r2SCAN meta-GGA predicts that a (1 1 1) slab of AuIn2 in No. 225 has a work function of 4.12 eV.
r2SCAN meta-GGA predicts that a (10-14) slab of F48Mg8PbSi7 in No. 148 has a surface energy of 0.89 J/m2.
HSEsol predicts that Ba3H2Lu2O5 in No. 129 has a calculated band gap of 4.38 eV.
r2SCAN meta-GGA predicts that InLiNiZr in No. 216 has a net moment of 0.00 μB/atom.
r²SCAN+rVV10 gives SrBi2Se4 in Pnma an energy of formation of -0.99 eV/atom.
RPBE predicts that the (11-20) surface of Fe2Co2NiAl5 in R-3m (remark: on (11−20), next to Al and Fe) has a barrier to splitting gaseous N2 in RPBE of 0.85 eV, a barrier to splitting adsorbed N2 in RPBE of 1.66 eV and a transition-state energy for splitting N2 in RPBE of 0.85 eV.
HSE06 with spin-orbit coupling where it matters, over all directions gives Ba2Ge3O10Si in No. 12 a mean electron mass of 0.36 m_e.
HSE06 hybrid DFT predicts that AlB3BeO7 in No. 20 has a calculated least direct gap of 7.84 eV, a density of 3.40 g/cm³ and an energy above competing phases of 50 meV/atom.